Relaxed structures from a DFT study of a Mo vacancy near the interface of amorphous HfO2 on monolayer MoS2

They can include metastable forms and reference structures, such as a clean host or a free molecule. Learned potentials proposed many of the starting structures, and made any amorphous part.

A periodic cell (H8Hf46Mo15O96S32, charge +1, net moment 3 μB), relaxed in r2SCAN+rVV10:
197
Lattice="12.6898 0 0 0 10.9897 0 0 0 19.6023" pbc="T T T"
S 7.66 1.458 1.513
S 10.845 1.456 1.527
S 12.457 4.148 1.538
S 6.067 4.196 1.539
S 9.267 4.176 1.528
S 7.647 6.928 1.508
S 10.869 6.904 1.49
S 9.254 9.717 1.502
S 12.439 9.699 1.476
S 1.355 1.407 1.554
S 4.509 1.452 1.561
S 2.901 4.157 1.583
S 1.342 6.928 1.617
S 4.438 6.969 1.599
S 2.941 9.701 1.612
S 6.086 9.71 1.552
Mo 10.865 8.765 3.014
Mo 2.945 0.535 3.136
Mo 6.104 0.538 3.109
Mo 9.249 0.541 3.067
Mo 12.412 0.496 3.07
Mo 1.322 3.23 3.136
Mo 4.512 3.274 3.128
Mo 7.671 3.283 3.08
Mo 10.853 3.275 3.101
Mo 2.881 5.966 3.147
Mo 6.075 6.03 3.096
Mo 9.256 6.026 3.055
Mo 12.43 5.979 3.09
Mo 4.533 8.823 3.14
Mo 7.676 8.759 3.063
S 12.537 9.602 4.456
S 10.823 1.422 4.638
S 9.256 4.21 4.639
S 7.681 6.943 4.631
S 10.845 6.939 4.595
S 9.289 9.659 4.567
S 1.306 1.371 4.671
S 4.531 1.445 4.691
S 7.686 1.462 4.652
S 2.917 4.14 4.707
S 6.107 4.208 4.659
S 12.426 4.174 4.677
S 1.332 6.889 4.652
S 4.494 6.949 4.673
S 2.967 9.682 4.667
S 6.151 9.699 4.678
H 9.039 10.087 6.699
H 11.177 7.417 7.072
O 2.477 2.019 7.191
H 9.055 3.386 7.16
O 11.867 10.61 7.182
O 12.065 2.543 7.292
O 9.129 10.792 7.35
H 6.286 5.407 7.43
O 12.095 7.493 7.36
O 6.699 6.284 7.528
Hf 10.726 1.166 7.559
O 1.58 4.75 7.587
O 3.622 6.607 7.61
O 5.313 3.857 7.768
O 4.294 9.781 7.795
O 8.97 2.777 7.914
O 1.888 9.771 7.939
O 5.157 1.072 8.241
Hf 3.086 0.504 8.305
Hf 1.027 2.84 8.325
Hf 3.585 4.713 8.265
O 11.003 4.965 8.326
Hf 12.642 9.272 8.383
O 7.555 8.958 8.463
Hf 0.086 5.804 8.558
Hf 3.237 8.21 8.619
Hf 6.578 2.57 8.652
Hf 5.965 10.191 8.838
O 1.273 7.508 9.031
O 7.488 0.657 9.24
Hf 7.192 7.023 9.248
O 1.016 1.092 9.271
O 10.496 0.67 9.446
O 9.101 6.41 9.414
O 10.69 8.821 9.388
Hf 9.087 10.037 9.406
O 7.465 4.379 9.54
O 2.958 3.173 9.557
Hf 9.598 4.377 9.604
O 5.282 8.072 9.556
O 0.569 4.239 9.879
O 3.695 5.528 10.145
O 3.148 0.161 10.305
O 0.42 9.693 10.336
O 12.187 6.528 10.438
O 5.933 2.521 10.512
O 11.114 3.165 10.568
O 3.039 8.27 10.745
O 8.431 8.52 10.84
O 5.773 10.559 10.769
Hf 10.204 7.33 10.933
O 8.549 2.633 11.002
O 6.485 6.206 11.077
Hf 1.146 0.504 11.175
Hf 0.862 7.93 11.164
Hf 10.302 1.547 11.324
Hf 4.603 6.956 11.289
O 8.868 10.914 11.308
Hf 7.093 1.047 11.421
Hf 2.936 3.967 11.434
O 10.25 5.317 11.371
Hf 6.837 4.146 11.546
Hf 12.195 4.651 11.627
Hf 4.022 10.177 11.85
O 1.508 5.399 11.952
O 1.778 2.283 12.076
O 11.629 8.253 12.119
O 12.039 0.74 12.202
O 4.877 4.237 12.273
O 5.222 8.588 12.475
O 2.052 10.225 12.473
Hf 8.258 9.282 12.757
O 4.526 0.612 13.044
O 6.853 2.419 13.032
O 8.188 4.667 13.028
O 9.277 7.378 12.982
O 1.5 7.867 13.021
O 3.753 6.536 13.134
O 7.126 10.863 13.173
O 9.804 1.679 13.301
O 12.304 3.559 13.361
O 9.95 9.818 13.525
O 12.191 6.134 13.632
O 2.784 4.002 13.672
Hf 1.789 6.056 13.977
Hf 11.179 0.341 14.143
Hf 1.324 2.577 14.132
Hf 11.061 7.926 14.053
O 6.021 5.944 14.192
Hf 8.536 3.009 14.279
Hf 5.028 7.74 14.326
Hf 5.896 0.879 14.44
Hf 4.641 4.454 14.436
Hf 8.056 6.275 14.388
O 7.188 8.309 14.386
Hf 1.604 9.438 14.373
O 12.254 9.57 14.555
O 1.71 0.526 14.661
O 3.562 9.095 14.828
O 4.795 2.496 15.136
O 9.997 6.16 15.127
Hf 11.57 4.769 15.158
O 0.939 4.551 15.312
O 12.449 1.746 15.35
O 1.382 7.519 15.369
O 7.525 1.78 15.534
O 10.188 3.261 15.46
O 7.814 4.52 15.514
O 3.436 5.806 15.471
O 5.716 10.299 15.668
O 10.184 0.527 15.82
O 9.916 8.71 15.884
O 2.268 2.583 16.105
O 11.992 6.558 16.382
O 5.252 7.794 16.357
O 7.852 6.926 16.473
O 5.289 4.498 16.612
Hf 7.092 8.895 16.574
O 1.645 9.665 16.637
Hf 1.281 0.708 16.711
Hf 3.9 9.503 16.839
Hf 11.227 2.085 17.035
Hf 4.235 2.449 17.098
Hf 10.172 7.102 17.096
O 11.835 4.088 17.155
Hf 0.829 7.724 17.233
O 8.081 10.524 17.187
O 3.345 0.52 17.299
Hf 1.227 3.977 17.282
Hf 7.193 5.071 17.325
O 12.075 0.116 17.419
Hf 3.804 5.98 17.44
Hf 10.262 10.175 17.36
Hf 7.75 1.554 17.5
O 3.073 7.907 17.798
O 5.805 1.559 17.931
O 1.623 5.918 17.853
O 11.611 8.452 17.936
O 0.548 2.21 18.015
O 3.249 3.987 18.062
O 5.66 9.43 18.144
O 9.748 1.284 18.204
O 7.816 3.44 18.156
O 9.175 5.657 18.234
O 8.96 8.493 18.262
O 5.663 6.12 18.531
H 5.855 10.315 18.492
H 9.553 4.843 18.587
H 5.82 6.992 18.915
H 8.824 8.265 19.186

A periodic cell (H8Hf46Mo15O96S32, net moment 2 μB), relaxed in r2SCAN+rVV10:
197
Lattice="12.6898 0 0 0 10.9897 0 0 0 19.6023" pbc="T T T"
S 10.827 6.97 1.447
S 12.397 9.758 1.407
S 1.353 1.472 1.539
S 10.848 1.527 1.515
S 7.66 1.555 1.504
S 12.438 4.211 1.512
S 6.061 4.303 1.536
S 9.258 4.251 1.521
S 1.288 7.005 1.533
S 7.622 7.021 1.496
S 9.235 9.811 1.469
S 4.521 1.572 1.556
S 2.885 4.266 1.568
S 4.405 7.094 1.605
S 2.969 9.832 1.592
S 6.078 9.811 1.561
Mo 12.414 0.542 3.047
Mo 9.235 6.106 3.037
Mo 12.403 6.064 3.038
Mo 10.853 8.831 2.958
Mo 7.679 8.856 3.046
Mo 2.971 0.615 3.115
Mo 6.114 0.65 3.104
Mo 9.25 0.626 3.05
Mo 1.312 3.312 3.109
Mo 10.847 3.347 3.088
Mo 4.505 3.389 3.112
Mo 7.665 3.377 3.076
Mo 2.832 6.092 3.126
Mo 6.052 6.137 3.09
Mo 4.511 8.948 3.167
S 12.568 9.651 4.405
S 9.307 9.738 4.537
S 1.302 1.441 4.634
S 10.833 1.485 4.623
S 7.696 1.557 4.647
S 6.093 4.316 4.648
S 9.254 4.295 4.63
S 12.42 4.266 4.646
S 1.285 7.025 4.595
S 7.668 7.039 4.615
S 10.832 7.026 4.555
S 4.537 1.57 4.673
S 2.891 4.25 4.676
S 4.455 7.055 4.666
S 6.177 9.804 4.666
S 3.075 9.859 4.75
H 9.019 10.077 6.682
H 11.244 7.395 6.978
O 2.489 1.994 7.217
H 9.031 3.362 7.157
O 11.881 10.594 7.213
O 12.066 2.525 7.321
H 6.291 5.382 7.417
O 12.124 7.464 7.369
O 9.134 10.757 7.355
Hf 10.73 1.142 7.544
O 6.707 6.254 7.537
O 1.585 4.717 7.608
O 3.639 6.569 7.625
O 5.32 3.822 7.775
O 4.302 9.739 7.83
O 8.956 2.761 7.919
O 1.896 9.728 7.961
O 5.164 1.037 8.248
Hf 3.092 0.462 8.304
Hf 1.037 2.806 8.337
Hf 3.588 4.678 8.264
O 11.008 4.935 8.341
Hf 12.649 9.243 8.389
O 7.56 8.925 8.473
Hf 0.092 5.772 8.561
Hf 3.245 8.167 8.634
Hf 6.583 2.539 8.652
Hf 5.974 10.159 8.846
O 1.285 7.464 9.053
O 7.494 0.627 9.247
O 1.023 1.057 9.282
Hf 7.194 6.989 9.254
O 10.483 0.658 9.439
O 9.106 6.381 9.421
O 10.697 8.797 9.402
Hf 9.094 10.01 9.404
O 2.969 3.147 9.575
Hf 9.599 4.348 9.608
O 7.464 4.355 9.551
O 5.292 8.03 9.575
O 0.582 4.209 9.899
O 3.694 5.505 10.149
O 3.155 0.132 10.311
O 0.429 9.656 10.349
O 12.183 6.498 10.442
O 5.939 2.49 10.515
O 11.116 3.14 10.576
O 3.049 8.241 10.763
O 8.435 8.492 10.847
O 5.782 10.526 10.778
Hf 10.206 7.303 10.938
O 8.553 2.605 11.006
O 6.495 6.176 11.093
Hf 1.153 0.472 11.181
Hf 0.867 7.891 11.172
Hf 10.306 1.518 11.321
Hf 4.612 6.917 11.301
O 8.873 10.885 11.311
Hf 7.099 1.018 11.424
Hf 2.927 3.95 11.436
O 10.249 5.289 11.38
Hf 6.837 4.115 11.551
Hf 12.194 4.626 11.632
Hf 4.025 10.141 11.85
O 1.504 5.39 11.96
O 1.779 2.255 12.083
O 11.633 8.22 12.126
O 12.041 0.711 12.202
O 4.874 4.216 12.272
O 5.229 8.557 12.483
O 2.061 10.199 12.484
Hf 8.257 9.253 12.76
O 6.853 2.391 13.036
O 8.19 4.637 13.033
O 9.277 7.349 12.988
O 1.503 7.844 13.033
O 4.53 0.574 13.052
O 3.753 6.51 13.145
O 7.133 10.837 13.181
O 9.805 1.652 13.301
O 12.305 3.536 13.365
O 9.951 9.79 13.525
O 12.193 6.112 13.647
O 2.78 3.98 13.675
Hf 1.787 6.033 13.988
Hf 11.178 0.315 14.145
Hf 1.323 2.551 14.135
Hf 11.06 7.901 14.059
O 6.022 5.917 14.194
Hf 8.536 2.98 14.284
Hf 5.03 7.714 14.335
Hf 5.897 0.849 14.446
Hf 4.638 4.431 14.44
Hf 8.057 6.247 14.393
O 7.19 8.28 14.391
Hf 1.605 9.412 14.383
O 12.254 9.546 14.556
O 1.71 0.498 14.665
O 3.561 9.064 14.839
O 4.794 2.469 15.132
O 9.999 6.134 15.133
Hf 11.57 4.743 15.169
O 12.446 1.719 15.346
O 0.938 4.523 15.319
O 1.372 7.494 15.38
O 7.526 1.751 15.539
O 10.188 3.233 15.461
O 7.813 4.492 15.515
O 3.434 5.781 15.476
O 5.717 10.268 15.673
O 10.182 0.497 15.818
O 9.916 8.681 15.884
O 2.266 2.555 16.104
O 11.992 6.52 16.403
O 5.254 7.765 16.36
O 7.852 6.896 16.474
O 5.288 4.471 16.606
Hf 7.093 8.861 16.588
O 1.644 9.638 16.644
Hf 1.282 0.68 16.714
Hf 3.904 9.475 16.85
Hf 11.227 2.054 17.037
Hf 4.235 2.422 17.096
Hf 10.174 7.077 17.105
O 11.835 4.054 17.158
Hf 0.829 7.695 17.248
O 8.081 10.496 17.183
O 3.346 0.493 17.293
Hf 1.227 3.947 17.288
Hf 7.193 5.042 17.33
O 12.075 0.087 17.41
Hf 3.801 5.95 17.448
Hf 10.261 10.149 17.367
Hf 7.747 1.524 17.508
O 1.628 5.886 17.845
O 3.069 7.877 17.795
O 5.802 1.536 17.922
O 11.608 8.431 17.93
O 0.545 2.177 18.011
O 7.821 3.41 18.148
O 3.248 3.955 18.057
O 5.665 9.379 18.15
O 9.749 1.251 18.199
O 9.17 5.628 18.224
O 8.956 8.468 18.26
O 5.656 6.077 18.529
H 9.544 4.834 18.622
H 5.86 10.237 18.557
H 5.81 6.906 18.999
H 8.81 8.258 19.188

A periodic cell (H8Hf46Mo15O96S32, charge -2, net moment 2 μB), relaxed in r2SCAN+rVV10:
197
Lattice="12.6898 0 0 0 10.9897 0 0 0 19.6023" pbc="T T T"
S 12.135 9.984 1.246
S 1.263 1.536 1.521
S 4.42 1.618 1.538
S 7.559 1.644 1.504
S 10.708 1.659 1.522
S 9.18 4.348 1.542
S 12.35 4.274 1.533
S 5.989 4.362 1.537
S 7.563 7.099 1.492
S 10.795 7.064 1.457
S 9.094 9.914 1.458
S 2.813 4.313 1.564
S 1.224 7.06 1.567
S 4.338 7.138 1.581
S 2.819 9.855 1.605
S 5.967 9.887 1.55
Mo 10.757 8.975 2.912
Mo 12.286 0.644 2.991
Mo 12.392 6.126 3.048
Mo 9.174 6.201 3.046
Mo 7.568 8.94 3.037
Mo 2.873 0.657 3.104
Mo 6.013 0.72 3.096
Mo 9.131 0.719 3.051
Mo 1.235 3.363 3.103
Mo 4.427 3.431 3.099
Mo 10.745 3.436 3.117
Mo 7.582 3.459 3.088
Mo 2.787 6.133 3.129
Mo 5.984 6.204 3.079
Mo 4.413 8.987 3.136
S 12.452 9.736 4.302
S 10.803 7.152 4.528
S 9.196 9.817 4.512
S 1.199 1.484 4.603
S 10.73 1.558 4.635
S 12.353 4.323 4.65
S 6.002 4.387 4.641
S 9.165 4.398 4.649
S 4.389 7.115 4.649
S 7.594 7.125 4.605
S 4.438 1.618 4.658
S 7.584 1.634 4.655
S 2.832 4.281 4.667
S 1.251 6.971 4.674
S 2.939 9.912 4.729
S 6.053 9.869 4.653
H 8.994 10.08 6.641
H 11.439 7.401 6.754
H 8.998 3.341 7.138
O 2.515 1.981 7.248
O 11.926 10.597 7.254
O 12.072 2.519 7.377
H 6.31 5.368 7.383
O 12.182 7.452 7.374
O 9.165 10.705 7.359
Hf 10.743 1.124 7.486
O 1.605 4.686 7.633
O 6.723 6.23 7.558
O 3.675 6.534 7.647
O 5.345 3.792 7.789
O 4.328 9.702 7.845
O 8.941 2.761 7.918
O 1.923 9.692 7.99
Hf 3.115 0.427 8.292
O 5.189 1.008 8.254
Hf 3.608 4.644 8.255
Hf 1.058 2.779 8.354
O 11.034 4.909 8.359
Hf 12.675 9.222 8.392
Hf 0.113 5.755 8.548
O 7.581 8.897 8.483
Hf 6.611 2.515 8.643
Hf 3.272 8.133 8.644
Hf 6 10.135 8.843
O 1.319 7.422 9.081
O 7.517 0.602 9.247
O 1.056 1.028 9.298
Hf 7.217 6.963 9.261
O 10.47 0.665 9.409
O 9.13 6.356 9.427
O 10.727 8.784 9.421
Hf 9.123 9.992 9.388
O 3.002 3.129 9.595
O 7.482 4.34 9.565
Hf 9.619 4.322 9.607
O 5.318 7.999 9.59
O 0.619 4.19 9.922
O 3.715 5.488 10.152
O 3.19 0.104 10.308
O 12.196 6.475 10.435
O 0.465 9.623 10.364
O 5.971 2.464 10.516
O 11.142 3.123 10.582
O 3.079 8.219 10.778
O 5.816 10.498 10.78
Hf 10.229 7.283 10.938
O 8.459 8.467 10.851
O 8.58 2.581 11.001
O 6.525 6.155 11.108
Hf 1.187 0.442 11.188
Hf 0.894 7.851 11.178
Hf 10.335 1.489 11.301
Hf 4.639 6.886 11.308
O 8.9 10.859 11.307
Hf 7.128 0.994 11.419
Hf 2.938 3.946 11.433
O 10.269 5.267 11.386
Hf 6.859 4.09 11.554
Hf 12.213 4.611 11.629
Hf 4.057 10.113 11.845
O 1.522 5.401 11.966
O 1.806 2.234 12.089
O 11.659 8.188 12.131
O 12.066 0.688 12.19
O 4.894 4.202 12.268
O 5.264 8.534 12.484
O 2.103 10.184 12.496
Hf 8.28 9.229 12.759
O 6.882 2.369 13.034
O 8.217 4.614 13.033
O 9.303 7.328 12.992
O 1.533 7.833 13.042
O 4.569 0.542 13.052
O 3.779 6.493 13.154
O 7.167 10.819 13.184
O 9.831 1.633 13.289
O 12.338 3.528 13.363
O 9.976 9.767 13.52
O 2.8 3.973 13.673
O 12.224 6.103 13.667
Hf 1.809 6.022 14.001
Hf 11.199 0.299 14.144
Hf 1.348 2.537 14.135
Hf 11.082 7.887 14.067
O 6.051 5.898 14.188
Hf 8.564 2.957 14.285
Hf 5.062 7.699 14.339
Hf 4.66 4.422 14.444
Hf 8.087 6.227 14.398
O 7.221 8.256 14.392
Hf 1.635 9.395 14.393
Hf 5.928 0.826 14.452
O 12.284 9.534 14.54
O 1.741 0.482 14.664
O 3.591 9.043 14.845
O 4.819 2.451 15.118
O 10.032 6.12 15.139
Hf 11.598 4.727 15.181
O 12.469 1.704 15.326
O 0.967 4.506 15.324
O 1.385 7.481 15.391
O 7.559 1.726 15.54
O 10.218 3.215 15.451
O 7.842 4.473 15.511
O 3.459 5.768 15.482
O 5.749 10.241 15.673
O 10.209 0.469 15.814
O 9.961 8.658 15.887
O 2.292 2.54 16.096
O 12.027 6.479 16.434
O 5.283 7.742 16.355
O 7.885 6.875 16.474
O 5.319 4.455 16.584
Hf 7.123 8.832 16.609
O 1.679 9.621 16.646
Hf 1.319 0.663 16.711
Hf 3.94 9.456 16.86
Hf 11.259 2.028 17.032
Hf 4.265 2.407 17.09
Hf 10.215 7.063 17.12
O 11.865 4.024 17.154
O 8.116 10.467 17.171
O 3.383 0.476 17.275
Hf 1.258 3.927 17.294
Hf 7.233 5.017 17.337
Hf 0.865 7.676 17.273
O 12.115 0.066 17.371
Hf 10.305 10.132 17.395
Hf 7.775 1.489 17.517
Hf 3.833 5.931 17.461
O 1.668 5.862 17.837
O 3.095 7.856 17.782
O 5.83 1.528 17.896
O 11.653 8.421 17.91
O 0.573 2.152 17.992
O 3.281 3.935 18.041
O 7.868 3.378 18.121
O 5.698 9.321 18.147
O 9.786 1.215 18.181
O 9.196 5.605 18.208
O 9.006 8.454 18.269
O 5.691 6.023 18.511
H 9.556 4.87 18.718
H 5.891 10.088 18.704
H 5.835 6.7 19.186
H 8.878 8.277 19.208

A periodic cell (H8Hf46Mo15O96S32), relaxed in r2SCAN+rVV10:
197
Lattice="12.6898 0 0 0 10.9897 0 0 0 19.6023" pbc="T T T"
S 5.911 4.414 1.547
S 1.126 7.028 1.545
S 4.225 7.2 1.55
S 7.498 7.159 1.533
S 2.86 9.975 1.508
S 5.985 9.966 1.531
S 4.332 1.673 1.557
S 7.54 1.691 1.557
S 2.692 4.323 1.576
S 9.119 4.413 1.619
S 12.238 4.369 1.639
S 10.706 7.191 1.641
S 9.188 9.912 1.624
S 1.118 1.582 1.659
S 10.727 1.643 1.693
S 12.53 9.775 2.15
Mo 5.948 0.779 3.105
Mo 4.341 3.496 3.107
Mo 7.493 3.518 3.129
Mo 2.638 6.173 3.099
Mo 5.873 6.27 3.073
Mo 9.059 6.262 3.147
Mo 7.498 8.989 3.085
Mo 4.348 9.109 3.053
Mo 2.78 0.769 3.161
Mo 9.066 0.762 3.164
Mo 1.141 3.444 3.192
Mo 10.666 3.503 3.219
Mo 12.236 6.21 3.183
Mo 12.245 0.74 3.33
Mo 10.682 8.988 3.285
S 4.247 7.229 4.585
S 5.937 9.931 4.65
S 4.38 1.695 4.673
S 7.469 1.7 4.705
S 2.769 4.378 4.691
S 9.034 4.447 4.723
S 5.889 4.47 4.652
S 1.186 7.081 4.671
S 10.635 7.111 4.737
S 7.428 7.181 4.652
S 9.003 9.885 4.658
S 2.863 9.965 4.666
S 1.216 1.638 4.764
S 10.583 1.673 4.771
S 12.262 4.4 4.758
S 12.28 9.958 5.06
O 11.829 10.382 6.632
H 8.99 10.03 6.664
H 11.21 7.368 6.932
H 9.096 3.388 7.101
O 2.582 2.078 7.277
O 12.129 2.323 7.319
H 6.3 5.34 7.387
O 12.076 7.427 7.36
O 9.267 10.621 7.38
Hf 10.575 1.243 7.478
O 6.736 6.196 7.539
O 1.571 4.686 7.611
O 3.644 6.505 7.668
O 9.048 2.719 7.812
O 5.335 3.779 7.783
O 4.314 9.716 7.797
O 1.875 9.756 7.862
O 5.192 0.998 8.237
Hf 3.125 0.457 8.268
Hf 3.587 4.595 8.254
O 11.031 4.836 8.315
Hf 0.008 9.18 8.339
Hf 1.054 2.782 8.372
Hf 0.08 5.739 8.521
O 7.602 8.881 8.46
Hf 6.589 2.492 8.627
Hf 3.252 8.156 8.565
Hf 6.005 10.11 8.81
O 1.234 7.526 8.947
O 7.55 0.586 9.186
O 1.072 0.991 9.239
Hf 7.239 6.943 9.231
O 10.604 0.59 9.334
O 9.159 6.343 9.418
O 10.767 8.771 9.367
Hf 9.144 9.946 9.384
O 7.53 4.288 9.516
O 5.327 8.013 9.527
O 2.962 3.101 9.61
Hf 9.644 4.313 9.642
O 0.577 4.191 9.871
O 3.767 5.412 10.153
O 3.211 0.079 10.265
O 0.461 9.635 10.282
O 12.245 6.471 10.423
O 5.986 2.441 10.497
O 11.169 3.094 10.571
O 3.053 8.173 10.671
O 5.845 10.491 10.741
O 8.498 8.449 10.835
O 8.628 2.551 10.946
Hf 10.267 7.266 10.934
O 6.521 6.125 11.049
Hf 0.896 7.889 11.149
Hf 1.22 0.438 11.152
Hf 4.639 6.899 11.235
Hf 10.385 1.451 11.282
O 8.948 10.851 11.264
Hf 7.171 0.977 11.388
O 10.313 5.257 11.373
Hf 3.025 3.899 11.468
Hf 6.889 4.069 11.537
Hf 12.261 4.587 11.638
Hf 4.094 10.129 11.832
O 1.565 5.305 11.953
O 1.846 2.197 12.075
O 11.688 8.204 12.105
O 12.105 0.651 12.158
O 4.962 4.121 12.294
O 5.247 8.521 12.445
O 2.112 10.134 12.43
Hf 8.32 9.207 12.751
O 4.598 0.561 13.014
O 6.947 2.339 12.996
O 8.252 4.596 12.998
O 9.35 7.306 12.969
O 1.559 7.792 12.994
O 3.808 6.45 13.076
O 7.19 10.791 13.136
O 9.883 1.622 13.25
O 12.37 3.483 13.351
O 10.008 9.756 13.506
O 12.246 6.065 13.611
O 2.856 3.928 13.681
Hf 1.855 5.99 13.968
Hf 11.243 0.283 14.126
Hf 1.389 2.505 14.126
Hf 11.122 7.86 14.06
O 6.088 5.87 14.157
Hf 8.61 2.944 14.264
Hf 5.071 7.65 14.298
O 7.241 8.232 14.349
Hf 5.973 0.812 14.425
Hf 4.716 4.383 14.447
Hf 8.119 6.209 14.376
Hf 1.665 9.365 14.355
O 12.316 9.513 14.52
O 1.774 0.452 14.628
O 3.623 9.027 14.797
O 4.867 2.416 15.123
O 10.061 6.091 15.116
Hf 11.635 4.705 15.158
O 12.511 1.673 15.326
O 1.007 4.489 15.299
O 1.42 7.457 15.345
O 10.258 3.19 15.434
O 3.523 5.786 15.432
O 7.598 1.707 15.507
O 7.872 4.455 15.486
O 5.778 10.234 15.639
O 10.245 0.461 15.788
O 10.002 8.631 15.856
O 2.328 2.509 16.081
O 5.308 7.729 16.317
O 12.054 6.483 16.377
O 7.921 6.867 16.453
O 5.355 4.443 16.571
Hf 7.137 8.821 16.572
O 1.707 9.596 16.605
Hf 1.345 0.636 16.69
Hf 3.964 9.435 16.819
Hf 11.295 2.01 17.026
Hf 4.3 2.368 17.089
O 11.903 4.012 17.134
Hf 10.245 7.045 17.103
O 8.146 10.447 17.126
Hf 0.898 7.656 17.233
O 3.41 0.449 17.26
Hf 1.298 3.903 17.273
Hf 7.266 5.006 17.316
Hf 10.328 10.109 17.348
O 12.141 0.042 17.377
Hf 3.868 5.919 17.429
Hf 7.816 1.474 17.487
O 1.703 5.845 17.796
O 3.126 7.841 17.754
O 5.875 1.496 17.896
O 11.688 8.393 17.907
O 0.608 2.13 17.98
O 3.319 3.918 18.02
O 7.906 3.364 18.094
O 5.72 9.328 18.115
O 9.817 1.184 18.174
O 9.224 5.602 18.212
O 9.057 8.457 18.264
O 5.723 6.027 18.492
H 5.908 10.149 18.592
H 9.586 4.844 18.686
H 5.872 6.743 19.124
H 8.961 8.277 19.207
